crystal & system & functional & remark & bond length of the newly formed Ti–Cl bond in the product state [Å] \\
\hline
fluorinated rutile TiO2(110), with 5.2 terminal F and 5.2 bridging F per nm² & etch step *TiF + HCl(g) → *TiF-Cl + H (on 1 F) (HCl splitting its H-Cl bond), 1.15 nm² cell & r2SCAN+rVV10 & sensitive to the slab's thickness; the surface is metastable, as it has a lower form & 2.42 \\